Simulation summary

Crystal; System; Theory; Remark; Zr 3d5/2 XPS binding energy referred to the vacuum level of the surface before adsorption and calibrated to a single measured peak [eV]
bare monoclinic ZrO2(-111); "surface Zr atom (bonded to 6 O, and to N of the adsorbate; 0.9 Å below the adsorbate-free surface's top heavy atom; one of 3 alike) beside reacted Zr(NMe2)4 (split into C6H18N3Zr (on O and Zr) and C2H6N (on Zr)), coverage 0.75 per nm²"; PBEsol ΔSCF on r²SCAN+rVV10 geometries; "its lab check passed, but had no case like this; its calibration, in a metal, may not carry over; other products may be lower; less sure for a transition metal in a compound"; 186.26